Calculations on rhombohedral Tc$_{3}$GeAs$_{6}$ (R-3m, #166) with r2SCAN+rVV10 yield a magnetic moment per atom of 0.0 Bohr magnetons per atom.
Calculations on tetragonal AlCo$_{4}$Mn$_{2}$Sb (I4$_{1}$/amd, #141) with r²SCAN yield a magnetic moment per atom of 1.3 Bohr magnetons per atom.
With r²SCAN, we obtain for HfSn2GeO8 (I-42m) a magnetic moment per atom of 0.0 Bohr magnetons per atom.
Calculations on Ti2FePd (Fm-3m) with r²SCAN yield a magnetic moment per atom of 0.0 Bohr magnetons per atom.